GGA-PBEsol predicts that ZrV9Mo2Si4 (P1) (distant dopant pair) (remark: doubtful: the cells may differ in a second way, such as a distortion that only some of them made, so their differences needn't come from the stated change) has a pair interaction energy E_int (negative values indicate attraction) of -0.514 eV.

LDA gives HfZr5GaBi2 (Amm2) (remark: doubtful: it includes the strain energy of another functional's geometry) a formation energy per atom of -0.5 eV atom⁻¹.

GGA-PBEsol gives a (001)-oriented surface of LuVO3 perovskite (film thickness 10.3 Å) a density of states N(E) averaged over approximately E_F ± 0.2 eV of 0.461 states/eV per atom, a spin polarization around the Fermi energy of 99.99 % and a max. atomic spin moment m_s of 1.536 μB.

r²SCAN+SOC gives a neutral B interstitial in Y6PdIn2 (P-62m) (27-atom cell, from the pure elements) (remark: doubtful: it includes the strain energy of another functional's geometry) a formation energy E_f of -0.1 eV.

B1WC predicts that Ga7AlSe7S (P3m1) has a calculated max. energy gap near E_F of 1.788 eV and a calculated E_gap (HOMO-LUMO) of 1.788 eV.

r²SCAN+SOC predicts that Si substituting for Ga in LaRhPdGa2 (I-4m2) (1 in 10) (remark: doubtful: it includes the strain energy of another functional's geometry) has a ΔE_sub of -0.4 eV.

GGA-PBEsol predicts that a (10-11)-oriented surface of LiCo6Ge6 (P6/mmm) (film thickness 7.5 Å) has an E_vac − E_F of 4.9 eV.

HSE12s gives a (001)-oriented slab of Nb2Co7 (thickness of about 12 Å, with substitution of the outermost Co by Ni) a calculated energy gap of 0.0 eV.

HSE predicts that WNi2 (Immm) has a density of states N(E) averaged over approximately E_F ± 0.4 eV of 0.409 states/eV per atom.

GGA-PBEsol gives neutral Ca on the W site in Sr2CaWN4 (Pmn2_1) (supercell size: 32 atoms) (remark: doubtful: two programs disagree under PBEsol) a max. atomic spin moment m_s of 0.891 μB.

mBEEF gives a neutral Al vacancy (site 4 of 5) in Pt3NiCuAl7 (Amm2) (24-atom cell) a density of states N(E) averaged over approximately E_F ± 0.4 eV of 0.413 states/eV per atom.

r²SCAN predicts that the (110) surface of Y5RhAu4 (P4/mmm) (5.0 Å film) has a density of states N(E) averaged over approximately E_F ± 0.2 eV of 0.906 states/eV per atom.